Calculated properties

According to r2SCAN meta-GGA, an O atom (bonded to 1 In and 2 Ga; 2.84 Å from the defect) at an O vacancy (charge +2; the missing O was bonded to 2 In and 1 Ga; nearest metals Ga at 2.1 Å, In at 2.2 Å, In at 2.4 Å, Ga at 2.9 Å and Ga at 3.4 Å) in amorphous In-Ga-O with In:Ga = 1:2 (remark: such values missed their lab check; a learned potential made the glass) has an electric quadrupole coupling constant C_Q of the O-17 nucleus of 4.69 MHz and a η (EFG) of 0.57.

According to r2SCAN meta-GGA, an O atom (bonded to 2 In and 2 Zn; 3.39 Å from the defect) at an O vacancy with one H 3.1 Å away (charge -1; as H on metal; the missing O was bonded to 1 In, 2 Ga and 1 Zn; the metals nearest to the vacant site are Zn at 1.6 Å, In at 2.0 Å, Ga at 2.3 Å, In at 3.2 Å and Ga at 3.4 Å) in a-InGaZnO4 (low density, 5.24 g/cc) (remark: such values missed their lab check; a learned potential made the glass; it may ionize in a larger cell; metals trap two of the electrons, and in HSE06 such forms are almost never as stable as charge +1) has an electric quadrupole coupling constant C_Q of the O-17 nucleus of 3.84 MHz and a η (EFG) of 0.62.

At the HSE06 on r2SCAN geometries level, an O atom (bonded to 1 In and 3 Zn; 2.60 Å from the defect) at an O vacancy holding two H (charge 0; as two H on metals; the missing O was bonded to 1 In and 3 Zn; nearest metals Zn at 1.8 Å, In at 1.8 Å, Zn at 2.2 Å, Zn at 2.7 Å and In at 3.2 Å) in amorphous In-Zn-O with In:Zn = 1:2 (remark: such values missed their lab check; a learned potential made the glass) shows an electric quadrupole coupling constant C_Q of the O-17 nucleus of 3.55 MHz.

According to r2SCAN meta-GGA, an O atom (bonded to 3 In and 1 Zn; 3.31 Å from the defect) at an O vacancy with one H 2.5 Å away (charge -1; as H on metal; the missing O was bonded to 4 In; the metals nearest to the vacant site are In at 1.6 Å, In at 1.9 Å, In at 2.4 Å, In at 2.6 Å and Zn at 3.6 Å) in amorphous In-Zn-O with In:Zn = 2:1 (remark: such values missed their lab check; a learned potential made the glass; it may ionize in a larger cell; metals trap two of the electrons, and in HSE06 such forms are almost never as stable as charge +1) has an electric quadrupole coupling constant C_Q of the O-17 nucleus of 1.83 MHz and a η (EFG) of 0.75.

At the r2SCAN with semicore states level, an O atom (bonded to 3 Ga and 1 Zn at 1.90 to 2.13 Å) in amorphous Ga-Zn-O with Ga:Zn = 5:1 (undefected host, quenched structure no. 7) (remark: such values missed their lab check; a learned potential made the glass; the sign means little, as η is near 1) shows an electric quadrupole coupling constant C_Q of the O-17 nucleus of -2.29 MHz.

At the r2SCAN with semicore states level, an O atom (bonded to 3 In and 1 Zn at 2.01 to 2.28 Å) in amorphous phase of In-Ga-Zn-O with 2:1:2 cation stoichiometry (undefected host, quenched structure no. 6) (remark: such values missed their lab check; a learned potential made the glass) shows an electric quadrupole coupling constant C_Q of the O-17 nucleus of 2.53 MHz.

At the LAK on r2SCAN geometries level, an O atom (bonded to 2 Ga and 1 Zn; 2.86 Å from the defect) at an O vacancy holding one H (charge +1; as H on metal; the missing O was bonded to 1 Ga and 3 Zn; nearest metals Ga at 1.7 Å, Zn at 2.0 Å, Zn at 2.1 Å, Zn at 2.6 Å and Zn at 3.4 Å) in amorphous In-Ga-Zn oxide (In:Ga:Zn = 1:3:6) (remark: such values missed their lab check; a learned potential made the glass) shows an electric quadrupole coupling constant C_Q of the O-17 nucleus of 3.95 MHz.

At the HSE06 on r2SCAN geometries level, an O atom (bonded to 2 In, 1 Ga and 1 Zn; 2.96 Å from the defect) at an O vacancy with one H 2.9 Å away (charge -1; as H on metal; the missing O was bonded to 3 In and 1 Zn; the metals nearest to the vacant site are In at 1.9 Å, In at 2.1 Å, Zn at 2.2 Å, In at 2.2 Å and In at 3.6 Å) in amorphous In-Ga-Zn oxide (In:Ga:Zn = 4:1:1) (remark: such values missed their lab check; a learned potential made the glass; it may ionize in a larger cell; metals trap two of the electrons, and in HSE06 such forms are almost never as stable as charge +1) shows an electric quadrupole coupling constant C_Q of the O-17 nucleus of -2.31 MHz.

At the LAK on r2SCAN geometries level, an O atom (bonded to 1 In and 2 Ga at 1.87 to 2.17 Å) in amorphous In-Ga-O with In:Ga = 2:1 (undefected host, quenched structure no. 4) (remark: such values missed their lab check; a learned potential made the glass) shows an electric quadrupole coupling constant C_Q of the O-17 nucleus of 4.57 MHz.

At the r2SCAN meta-GGA level, an O atom (bonded to 4 Zn; 3.85 Å from the defect) at an O vacancy (charge 0; the missing O was bonded to 2 Ga and 2 Zn; nearest metals Ga at 1.5 Å, Zn at 1.5 Å, Ga at 1.9 Å, Zn at 2.9 Å and Ga at 3.5 Å) in amorphous Ga-Zn-O with Ga:Zn = 1:2 (remark: such values missed their lab check; a learned potential made the glass; the sign means little, as η is near 1) shows an electric quadrupole coupling constant C_Q of the O-17 nucleus of 1.30 MHz and a η (EFG) of 0.92.

According to LAK on r2SCAN geometries, an O atom (bonded to 2 In and 2 Zn; 3.39 Å from the defect) at interstitial H (charge +1; as a hydroxyl; nearest metals In at 2.4 Å, In at 2.6 Å, Zn at 2.8 Å, In at 2.8 Å and In at 2.8 Å) in amorphous In-Zn-O with In:Zn = 5:1 (remark: such values missed their lab check; a learned potential made the glass) has an electric quadrupole coupling constant C_Q of the O-17 nucleus of 2.01 MHz.

According to LAK on r2SCAN geometries, an O atom (neighbours Ga at 1.82 Å (which has 4 O), Zn at 1.87 Å (4 O), Zn at 2.02 Å (4 O); 3.33 Å from the defect) at an O vacancy holding one H (charge -1; as H on metal; the missing O was bonded to 3 Ga; nearest metals Ga at 1.2 Å, Ga at 1.8 Å, Ga at 2.8 Å, Ga at 2.9 Å and Zn at 3.5 Å) in amorphous Ga-Zn-O with Ga:Zn = 2:1 (remark: such values missed their lab check; a learned potential made the glass; metals trap two of the electrons) has an electric quadrupole coupling constant C_Q of the O-17 nucleus of 4.87 MHz and a η (EFG) of 0.59.

According to LAK on r2SCAN geometries, an O atom (bonded to 1 In and 2 Ga; to 2 In and 2 Ga without the defect; 3.60 Å from the defect) at an O vacancy holding one H (charge +1; as H on metal; the missing O was bonded to 2 In and 2 Zn; nearest metals Zn at 1.7 Å, Zn at 1.8 Å, In at 2.5 Å, In at 2.7 Å and Zn at 3.6 Å) in amorphous In-Ga-Zn oxide (In:Ga:Zn = 3:1:1) (remark: such values missed their lab check; a learned potential made the glass) has an electric quadrupole coupling constant C_Q of the O-17 nucleus of 4.70 MHz.

According to HSE06 on r2SCAN geometries, an O atom (bonded to 3 In and 1 Ga; 2.70 Å from the defect) at an O vacancy with one H 3.5 Å away (charge -1; as H on metal; the missing O was bonded to 1 Ga and 3 Zn; the metals nearest to the vacant site are Zn at 1.5 Å, Ga at 1.7 Å, Zn at 2.0 Å, In at 3.3 Å and Ga at 3.5 Å) in amorphous phase of In-Ga-Zn-O with 3:2:1 cation stoichiometry (remark: such values missed their lab check; a learned potential made the glass; metals trap two of the electrons, and in HSE06 such forms are almost never as stable as charge +1) has an electric quadrupole coupling constant C_Q of the O-17 nucleus of 3.13 MHz.

According to HSE06 on r2SCAN geometries, an O atom (bonded to 3 In and 1 Zn; 2.89 Å from the defect) at interstitial H (charge -1; as H on metal; nearest metals Zn at 1.6 Å, Zn at 1.6 Å, In at 2.9 Å, In at 2.9 Å and In at 3.2 Å) in amorphous In-Zn-O with In:Zn = 1:1 (remark: such values missed their lab check; a learned potential made the glass; usually not the lowest form at this charge; includes a lasting rearrangement of the glass) has an electric quadrupole coupling constant C_Q of the O-17 nucleus of 1.82 MHz.

According to LAK on r2SCAN geometries, an O atom (bonded to 2 In and 1 Ga at 1.90 to 2.18 Å) (the higher in coupling of 2 such) in amorphous In-Ga-O with In:Ga = 3:1 (undefected host, quenched structure no. 8) (remark: such values missed their lab check; a learned potential made the glass) has an electric quadrupole coupling constant C_Q of the O-17 nucleus of 4.51 MHz.

According to LAK on r2SCAN geometries, an O atom (bonded to 1 Ga and 3 Zn at 1.84 to 2.15 Å) in amorphous Ga-Zn-O with Ga:Zn = 1:1 (undefected host, quenched structure no. 3) (remark: such values missed their lab check; a learned potential made the glass) has an electric quadrupole coupling constant C_Q of the O-17 nucleus of -2.92 MHz.

At the LAK on r2SCAN geometries level, an O atom (bonded to 3 In and 1 Zn; 3.27 Å from the defect) at interstitial H (charge +1; as a hydroxyl; nearest metals Zn at 2.5 Å, In at 2.8 Å, In at 2.9 Å, In at 2.9 Å and In at 3.0 Å) in amorphous In-Ga-Zn oxide (In:Ga:Zn = 10:1:1) (remark: such values missed their lab check; a learned potential made the glass) shows an electric quadrupole coupling constant C_Q of the O-17 nucleus of 1.70 MHz.

At the LAK on r2SCAN geometries level, an O atom (bonded to 1 In and 2 Ga; 3.23 Å from the defect) at an O vacancy (charge +2; the missing O was bonded to 2 In and 1 Ga; nearest metals In at 2.2 Å, Ga at 2.8 Å, In at 3.0 Å, Zn at 3.2 Å and Ga at 3.3 Å) in amorphous phase of In-Ga-Zn-O with 1:3:2 cation stoichiometry (remark: such values missed their lab check; a learned potential made the glass) shows an electric quadrupole coupling constant C_Q of the O-17 nucleus of 4.97 MHz.

At the r2SCAN meta-GGA level, an O atom (bonded to 3 In and 1 Ga; 2.42 Å from the defect) at an O vacancy holding two H (charge 0; as two H on metals; the missing O was bonded to 1 In and 2 Zn; nearest metals Zn at 2.0 Å, In at 2.0 Å, Zn at 2.3 Å, In at 3.2 Å and Ga at 3.5 Å) in amorphous phase of In-Ga-Zn-O with 3:1:2 cation stoichiometry (remark: such values missed their lab check; a learned potential made the glass) shows an electric quadrupole coupling constant C_Q of the O-17 nucleus of -3.48 MHz and a η (EFG) of 0.48.

At the LAK on r2SCAN geometries level, an O atom (bonded to 2 In and 2 Ga; 2.94 Å from the defect) at an O vacancy (charge +2; the missing O was bonded to 2 In and 2 Ga; nearest metals Ga at 2.2 Å, In at 2.4 Å, In at 2.5 Å, Ga at 3.0 Å and Ga at 3.3 Å) in amorphous phase of In-Ga-Zn-O with 2:3:1 cation stoichiometry (remark: such values missed their lab check; a learned potential made the glass) shows an electric quadrupole coupling constant C_Q of the O-17 nucleus of -1.83 MHz.

According to LAK on r2SCAN geometries, an O atom (bonded to 1 In and 2 Ga; 2.40 Å from the defect) at an O vacancy (charge 0; the missing O was bonded to 3 Ga; nearest metals Ga at 1.5 Å, Ga at 1.5 Å, Ga at 3.4 Å, Ga at 3.7 Å and Ga at 3.7 Å) in amorphous In-Ga-O with In:Ga = 1:5 (remark: such values missed their lab check; a learned potential made the glass; includes a lasting rearrangement of the glass) has an electric quadrupole coupling constant C_Q of the O-17 nucleus of 3.82 MHz.

According to LAK on r2SCAN geometries, an O atom (bonded to 3 Ga at 1.86 to 1.96 Å) in amorphous Ga2O3 (undefected host, quenched structure no. 6) (remark: such values missed their lab check; a learned potential made the glass) has an electric quadrupole coupling constant C_Q of the O-17 nucleus of 5.62 MHz.

At the r2SCAN meta-GGA level, an O atom (bonded to 2 In and 2 Zn; 3.37 Å from the defect) at an O vacancy holding two H (charge +2; as one H on metal and a hydroxyl; the missing O was bonded to 4 In; nearest metals In at 2.2 Å, In at 2.2 Å, In at 2.5 Å, Zn at 3.0 Å and In at 3.1 Å) in amorphous phase of In-Ga-Zn-O with 2:1:3 cation stoichiometry (remark: such values missed their lab check; a learned potential made the glass; includes a lasting rearrangement of the glass) shows an electric quadrupole coupling constant C_Q of the O-17 nucleus of 3.03 MHz and a η (EFG) of 0.67.